Calculated properties

LDA predicts that 6-layer WSe$_{2}$ in the AbA–BcB–CaC–AbA–CaC–BcB stacking order (bottom to top) (sites labeled bottom to top, uppercase for anions and lowercase for cations) (remark: not checked against measurements) has a lattice constant set equal to that of the freestanding monolayer of 3.252 Å, a Δφ (electrostatic potential in vacuum, above minus below) of -65.4 mV and an out-of-plane 2D polarization (positive upward) of -0.579 pC/m.

transition-state theory on rev-vdW-DF2//r2SCAN+rVV10 gives the reaction SiHCl3(g) → SiHCl2* + Cl* (dissociative adsorption; SiHCl2 goes to the Ge atom and Cl to the Sn atom) at neighbouring atoms of two dimers in one row (bare Ge and bare Sn) on Ge(001)-(2×1):H surface, apart from the reacting sites (in-plane supercell area 2.56 nm²) (remark: r2SCAN+rVV10 missed its lab check on barriers) a decadic logarithm of the rate per available site in 1/s, from the gas phase over the barrier, at 1 Torr and 300 °C of -0.2, a decadic logarithm of the rate per available site in 1/s, from the gas phase over the barrier, at 1 Torr and 400 °C of 0.0, a decadic logarithm of the rate per available site in 1/s, from the gas phase over the barrier, at 1 Torr and 500 °C of 0.1, a log10 k$_{ads}$→TS (k in s⁻¹) at 300 °C of 7.6, a log10 k$_{ads}$→TS (k in s⁻¹) at 400 °C of 8.2 and a log10 k$_{ads}$→TS (k in s⁻¹) at 500 °C of 8.7.

optB88-vdW//rev-vdW-DF2 gives SiH$_{3}$CH$_{3}$ on Si-terminated NbSi$_{2}$(10$\bar{1}$2) with 6.5 Br atoms per nm² preadsorbed (slab cell with a surface area of 1.53 nm²) (remark: the same calculation in rev-vdW-DF2 missed its lab check on clean surfaces; the surface itself rearranges; an adsorbed state may be short-lived; it binds differently on the clean surface) a shift in adsorption energy vs. the clean surface (positive if weaker) of 0.33 eV.

HSE06 on r2SCAN+rVV10 geometries gives Hf$_{0.5}$Zr$_{0.5}$O$_{2}$:(Sc,Cl) in the polar Pca2₁ phase, 6.25% cation-site Sc and 3.12% anion-site Cl (no applied stress, one quasirandom Hf$_{15}$Zr$_{15}$Sc$_{2}$O$_{62}$Cl$_{2}$ supercell, lowest-energy route found for polarity inversion of 32 f.u., path unconstrained) (remark: not checked against measurements) a ΔE$_{sw}$ (switching barrier) of 51.6 meV per formula unit.

DD-r2SCAN predicts that a pair made of a substitutional beryllium atom and a substitutional nitrogen atom in carbon (Fd$\bar{3}$m) (ground-state configuration in each charge state) has a trap level E$_{t}$ − E$_{v}$ (0/-) of 1.38 eV, a ∂(ε(0/-1) − E$_{VBM}$)/∂P of -1 meV/GPa and a rate of change with pressure of E$_{C}$ − E$_{T}$ for the (0/-1) level of 7 meV/GPa.

optB88-vdW//rev-vdW-DF2 gives the reaction SiH4* → SiH3* + H* on Si-terminated tetragonal WSi2(112) precovered with 18.5 W per nm² (1.24 nm² cell) (remark: not checked against measurements; an adsorbed state may be short-lived; it may split as it lands; the layer is metastable) a Δ$_{r}$E for separately adsorbed species of -1.02 eV.

HSE06 on r2SCAN geometries predicts that an O atom (bonded to 2 In and 2 Zn; 3.00 Å from the defect) at interstitial H (charge -1; as H on metal; nearest metals Zn at 1.8 Å, In at 2.0 Å, Zn at 2.8 Å, Zn at 3.0 Å and In at 3.0 Å) in amorphous In-Zn mixed oxide with a molar In-to-Zn ratio of 1:2 (remark: such values missed their lab check; a learned potential made the glass; usually not the lowest form at this charge) has a ¹⁷O quadrupolar coupling constant C_Q of 2.65 MHz.

binary-encounter-Bethe (BEB) theory on G0W0 levels//ωB97X-D3(BJ) predicts that gaseous AlBr3(py) (name: tribromo(pyridine)aluminium) (remark: not checked against measurements) has a total electron-impact ionization cross section at 70 eV of 28.4 Å², a total electron-impact ionization cross section at 100 eV of 26.9 Å², a total electron-impact ionization cross section at 200 eV of 20.5 Å², a total electron-impact ionization cross section at 500 eV of 11.7 Å² and a total electron-impact ionization cross section at 1000 eV of 6.99 Å².

RPBE//r2SCAN+rVV10 gives the etch step (*N)2(*NH)SiF + HF(g) + H2O(g) → (*N)2SiF2···*NH2 + H2O(g) (HF adding across the Si-N back bond (to *NH), with H2O as the proton's relay) on amorphous Si$_{3}$N$_{4}$ surface with 4.3 F/nm² and 4.3 NH/nm² (Si site, starting neighbours F 1.59 Å, N 1.69 Å, N 1.80 Å, N 1.84 Å, 1.16 nm² surface cell) (remark: not checked against measurements; its edge-sharing tetrahedra may be unusually reactive; one patch of a glass that a learned potential made; one site of one small amorphous model; other bonds change too; the surface is metastable, as it has a lower form) a reaction energy from separated reactants to separated products of -2.61 eV.

PBEsol on HSE06 geometries gives a vacancy of Ge next to interstitial F in diamond-cubic Ge (Fd-3m) (at the measured lattice, charge 0, spin 1/2, about Cs symmetry, nucleus: Ge with 4 Ge at 2.45 Å, 6.15 Å from the atom with the most spin) (remark: sensitive to the k-mesh; the isotropic part lacks core polarization) an isotropic ⁷³Ge hyperfine constant of -10.5 MHz and a uniaxial part (A∥ − A$_{iso}$)/2 of the Ge-73 hyperfine tensor of -1.18 MHz.

HSE06 predicts that an N dangling bond (backed by two Si) with added H near the interface of Si$_{3}$N$_{4}$ on the polar faces of GaN (1.8 Å from the N-face GaN (000$\bar{1}$) interface (interface 2) into the amorphous Si$_{3}$N$_{4}$) (remark: one site in one model) has a total spin moment in charge state 0 of 0.00 Bohr magnetons.

PBEsol on r2SCAN geometries predicts that copper diffusion by exchange with a vacancy in Al$_{3}$Ni$_{2}$ (P$\bar{3}$m1) (on the Al sublattice, in a pair with one Al vacancy) (remark: not checked against measurements; the host rearranges differently round the pair and the lone vacancy; in the lowest pair an atom of Ni has filled the Al vacancy and left its own site empty) has a solute–vacancy binding enthalpy at 0 K (positive when the pair is bound) of 0.32 eV.

HSE06 on r2SCAN geometries gives an In atom (bonded to 6 O; 3.91 Å from the defect) at an O vacancy holding two H (charge 0; as two H on metals; the missing O was bonded to 2 Ga and 1 Zn; nearest metals Ga at 1.8 Å, Ga at 2.4 Å, Zn at 2.6 Å, Ga at 3.0 Å and Ga at 3.6 Å) in amorphous In-Ga-Zn oxide (In:Ga:Zn = 1:4:1) (remark: such values missed their lab check, which had only other elements; a learned potential made the glass; includes a lasting rearrangement of the glass) a ¹¹⁵In C_Q of 232 MHz.

rev-vdW-DF2 predicts that an ordered monolayer of the alcohol C8H18O (R-OH → RO* + ½ H2, R = octyl) on clean Ag(111) single-crystal surface (surface density 3.97 molecules per nm², 2 in each cell) (remark: this kind of calculation missed its lab check; such changes were mostly too negative) has a work function shift ΔΦ on coating of -0.79 eV.

ωB97X-D3(BJ) gives the gas-phase addition TS for WOCl$_{4}$ + H$_{2}$S → W(OH)(SH)Cl$_{4}$ (reaction path with spin multiplicity 1) an imag. freq. (abs. value) of 1297 cm-1 and a Hirshfeld group charge Q of the atoms originating from the first reactant of -0.06 e.

harmonic transition-state theory on RPBE//rev-vdW-DF2 gives the bond scission step NiCl$_{2}$* → NiCl* + Cl* on the Al/Ni-terminated (110) facet of NiAl decorated with Al adatoms at 12.8 nm⁻² (slab cell with a surface area of 0.94 nm²) a log10 of the probability of reaction per surface impingement from the gas at 300 °C of 0.0.

optB88-vdW//rev-vdW-DF2 gives the reaction Mo(CH2CHCH2)Cp(CO)2* → MoCp(CO)2* + CH2CHCH2* on Mo(321) (remark: the same calculation in rev-vdW-DF2 missed its lab check; DFT didn't follow the whole path) an E$_{a}$,app (from the gas-phase reactant) of -4.58 eV.

B3LYP-D4/C-PCM with no outer waters gives the aqueous [Hf(C$_{6}$H$_{4}$O$_{2}$)$_{2}$(H$_{2}$O)$_{3}$] complex (distorted pentagonal bipyramidal, singlet, ligand bound by 4 phenolic O; ligand, in any protonation state: catecholate) a d(O–H) of the most positively charged hydrogen of 0.972 Å, a zero-point vibrational energy (ZPVE) of 647.0 kJ/mol and a Hf coordination number of 7.

r2SCAN predicts that one impact of a neutral 50 eV Xe atom on fluorinated ($\bar{1}$11)-oriented surface of monoclinic-phase HfO$_{2}$ with fluorine at 18.3 atoms per square nanometre (vertical incidence, aimed 0.1 Å from the highest Hf, line passing 0.54 Å from an F at z = +1.8 Å and 0.10 Å from an Hf at z = 0 (z up from the top), slab 0 K, at the projectile's peak force) (remark: not checked against measurements; one trajectory, not a mean) has a potential energy referenced to the undisturbed surface and a distant projectile of 19.37 eV.

r2SCAN+rVV10 predicts that the etch step COF2(g) → COF (on 1 Al and 1 O) + F (on 1 Al), with the surface's O-Al parted (COF2 breaking its C-F bond) on amorphous Al$_{2}$O$_{3}$ (bare surface) (A$_{cell}$ = 1.11 nm²) (remark: not checked against measurements; one patch of a glass that a learned potential made; the path starts from an adduct; the saddle covers only a later part of the step; the saddle covers only part of the step) has a reverse activation barrier of 0.11 eV.

r2SCAN predicts that substitutional vanadium on the zirconium site in monoclinic zirconium dioxide (total magnetic moment 0 μB for q = +1 and 1 μB for q = 0) (remark: the host also self-traps holes; such energies were too low in their lab check) has a vertical photoluminescence energy for hole capture at charge 0 of 0.63 eV and an E$_{abs}$ for hole photoemission to the valence band from q = +1 (vertical) of 2.60 eV.

HSE06 on r2SCAN geometries predicts that an O atom (bonded to 3 Ga and 1 Zn at 1.85 to 2.04 Å) in amorphous Ga-Zn mixed oxide with a molar Ga-to-Zn ratio of 5:1 (non-defective cell, melt-quench realization 4) (remark: such values missed their lab check; a learned potential made the glass; the sign means little, as η is near 1) has a ¹⁷O quadrupolar coupling constant C_Q of -3.07 MHz.

r2SCAN predicts that a pair made of substitutional tantalum on the hafnium site and an interstitial hydrogen atom in HZO (Pc) (polar orthorhombic phase, Hf and Zr in alternate (001) planes, charge -1, C1 symmetry, local vibrational mode: the 3rd highest of 3) has a KE(defect H)/KE(mode) of 0.90 and a fractional contribution to the kinetic energy of the mode from one oxygen atom located 2.17 Å from the defect hydrogen of 0.04.

r2SCAN+rVV10 gives Tb-doped, O-deficient tetragonal Hf$_{0.5}$Zr$_{0.5}$O$_{2}$ (P42/nmc) with Tb on 6.25% of cation sites and compensating vacancies on 1.56% of O sites (zero pressure, one Hf$_{15}$Zr$_{15}$Tb$_{2}$O$_{63}$ SQS) an average volume per cation of 33.47 Å³.